| Compound | Symmetry | Method | Spectral reflectance R(λ) at 450 nm [%] | Spectral reflectance R(λ) at 550 nm [%] | Spectral reflectance R(λ) at 633 nm [%] | Spectral reflectance R(λ) at 650 nm [%] |
|---|---|---|---|---|---|---|
| Heusler Co2FeGe | Fm-3m, no. 225 | r²SCAN | 43 | 66 | 57 | 57 |
| NiAs-type NiBi | - | r²SCAN | 55 | 52 | 60 | 62 |